Simulation summary

[r2SCAN+SOC] cubic Mo3V (space group Fm-3m), (110) face, film 6.5 angstroms in thickness: vacuum work function = 4.76 eV
[DFT-r2SCAN] W3Al8 (space group C2/m), (100) surface, 4.5 Å film: vacuum work function = 4.11 eV
[vdW-DF] Zr2Ni2Sn (space group P42/mnm), (100) surface, 7.0 Å film: vacuum work function = 3.26 eV
[DFT-PBEsol] trigonal Ti3ZrC2S2 (space group P3m1), (11-20) face, film 4.8 angstroms in thickness: vacuum work function = 3.72 eV
[MVS] tetragonal Pt2LaB2C (space group I4/mmm), (100) face, film 7.7 angstroms in thickness: vacuum work function = 3.88 eV
[DFT-HSE06] tetragonal PdPt4Ru (space group P4/mmm), (110) face, film 3.9 angstroms in thickness: vacuum work function = 5.64 eV
[DFT-HSE06] tetragonal Al5Rh4Ti (space group P4/mmm), (110) face, film 6.3 angstroms in thickness: vacuum work function = 4.51 eV
[HISS] rhombohedral Zr3N2 (space group R3m), (11-20) face, film 8.0 angstroms in thickness: vacuum work function = 3.27 eV
[WC] tetragonal ZnAgSc4 (space group P4/mmm), (101) face, film 9.4 angstroms in thickness: vacuum work function = 2.42 eV
[DFT-PBEsol] EuF3 (space group Pnma), (100) surface, 9.9 Å film: vacuum work function = 6.47 eV
[DFT-PBEsol] monoclinic NiPd (space group C2/m), (001) face, film 17.3 angstroms in thickness: vacuum work function = 5.00 eV
[GAM] CeTiGe (space group P4/nmm), (100) surface, 8.0 Å film (remark: doubtful): vacuum work function = 2.90 eV